Calculated properties

| Formula | Space group | System | Method | Remark | Substitution energy E_sub [eV] |
|---|---|---|---|---|---|
| TaTiSi2 | P-6m2, no. 187 | point defect Mo_Ta, on 1 of 9 sublattice sites | GGA-PBEsol | doubtful | 0.1 |
| ordered Ga0.5Al0.5P | P3m1, no. 156 | point defect Hg_Al (site 2 of 3), on 1 of 9 sublattice sites | MACE-MPA-0 (machine-learned potential) | - | 1.8 |
| InGa2N3 | P3m1 | Si substituting for Ga (site 1 of 4), 1 in 12 | SevenNet-l3i5 (machine-learned potential) | - | -0.7 |
| Ge7Si5 | P1, no. 1 | point defect Bi_Ge (next to 3 Ge and 1 Si), on 1 of 21 sublattice sites | GGA-PBEsol | - | 1.4 |
| ZrHfSi2O8 | I-4m2, no. 119 | point defect Ga_Si (site 1 of 2), on 1 of 6 sublattice sites | MACE-MPA-0 (machine-learned potential) | - | 5.1 |
| EuCd2As2 | P-3m1 | Ba substituting for Eu, 1 in 6 | PET-OMat-S (machine-learned potential) | - | 0.2 |
| NiPdGeSi | Pmn21, no. 31 | point defect As_Si, on 1 of 8 sublattice sites | r²SCAN | - | 0.6 |
| ordered Ge0.5Si0.5C | P-6m2, no. 187 | point defect Bi_Ge, on 1 of 9 sublattice sites | DFT-LDA | doubtful: it includes the strain energy of another functional's geometry | 4.0 |
| 6H-SiC | P63mc | Al substituting for Si (site 1 of 3), 1 in 24 | PW91 | doubtful: it includes the strain energy of another functional's geometry | 1.5 |
| thortveitite-type Y2Si2O7 | - | point defect In_Y, on 1 of 8 sublattice sites | GGA-PBE | - | 5.6 |
| Hf3TiN4 | P-1 | Zr substituting for Hf (site 2 of 2), under +1.5% of biaxial strain in the (010) plane ({110} on the underlying cubic axes), 1 in 12 | revPBE | doubtful: it includes the strain energy of another functional's geometry | -0.1 |
| InTlP2S7 | C2, no. 5 | point defect Ge_P, on 1 of 6 sublattice sites | DFT-LDA | doubtful: it includes the strain energy of another functional's geometry | 0.9 |